DFT results

Q: What does PBEsol+DMFT give for the Mn-Au-Cd compound MnAu4Cd3 (space group No. 139) (on the lattice of MnAu4Zn3)?
A: The largest screened d-shell local moment in the paramagnetic phase is 3.503 Bohr magnetons and the maximum instantaneous local moment of a d shell is 3.627 Bohr magnetons.

Q: What does PBEsol+DMFT give for the Zr-Ru-Fe-Sn compound ZrRuFeSn (space group No. 131)?
A: The largest screened d-shell local moment in the paramagnetic phase is 0.239 Bohr magnetons, the maximum instantaneous local moment of a d shell is 1.720 Bohr magnetons and the mass enhancement factor is 1.572.

Task: estimate the PBEsol+DMFT result for molybdenum nickel gallium sulfide (Mo4NiGaS8) (space group No. 216) (on the lattice of Cr4NiGaS8).
Answer: largest screened d-shell local moment in the paramagnetic phase 0.174 Bohr magnetons, maximum instantaneous local moment of a d shell 1.698 Bohr magnetons and mass enhancement factor 1.107

Q: What does PBEsol+DMFT give for 1T-vanadium(IV) sulfide (at 1.5 GPa)?
A: The largest screened d-shell local moment in the paramagnetic phase is 0.332 Bohr magnetons, the maximum instantaneous local moment of a d shell is 1.816 Bohr magnetons and the mass enhancement factor is 1.340.

Q: What does PBEsol+DMFT give for the Al-Nb-Mo compound Al3NbMo4 (space group No. 123)?
A: The largest screened d-shell local moment in the paramagnetic phase is 0.108 Bohr magnetons, the maximum instantaneous local moment of a d shell is 1.765 Bohr magnetons and the mass enhancement factor is 1.128.

Task: estimate the PBEsol+DMFT result for the Li-Hf-Rh-Pb compound LiHfRhPb (space group No. 216).
Answer: largest screened d-shell local moment in the paramagnetic phase 0.016 Bohr magnetons and maximum instantaneous local moment of a d shell 1.183 Bohr magnetons

Task: estimate the PBEsol+DMFT result for TaCoPd6 (space group P-6m2).
Answer: largest screened d-shell local moment in the paramagnetic phase 1.855 Bohr magnetons and maximum instantaneous local moment of a d shell 1.961 Bohr magnetons

Task: estimate the PBEsol+DMFT result for Hf2VW3 (space group P4/mmm) (on the lattice of Ta2VW3).
Answer: largest screened d-shell local moment in the paramagnetic phase 0.193 Bohr magnetons, maximum instantaneous local moment of a d shell 1.769 Bohr magnetons and mass enhancement factor 1.042

Task: estimate the PBEsol+DMFT result for PdHF6 (space group C2/m) (+1.5% biaxial strain in the (001) plane, other dimensions held).
Answer: largest screened d-shell local moment in the paramagnetic phase 0.594 Bohr magnetons and maximum instantaneous local moment of a d shell 1.330 Bohr magnetons

Task: estimate the PBEsol+DMFT result for molybdenum mononitride (MoN) (space group No. 62).
Answer: largest screened d-shell local moment in the paramagnetic phase 0.086 Bohr magnetons, maximum instantaneous local moment of a d shell 1.654 Bohr magnetons and mass enhancement factor 1.118

Task: estimate the PBEsol+DMFT result for WPt2Co (space group Cmcm) (at 6 GPa).
Answer: largest screened d-shell local moment in the paramagnetic phase 0.374 Bohr magnetons, maximum instantaneous local moment of a d shell 1.490 Bohr magnetons and mass enhancement factor 1.339

Task: estimate the PBEsol+DMFT result for yttrium molybdenum oxide (Y2Mo2O7) (space group No. 227) (+1.6% uniaxial strain along [001]).
Answer: largest screened d-shell local moment in the paramagnetic phase 1.682 Bohr magnetons, maximum instantaneous local moment of a d shell 2.149 Bohr magnetons and mass enhancement factor 4.347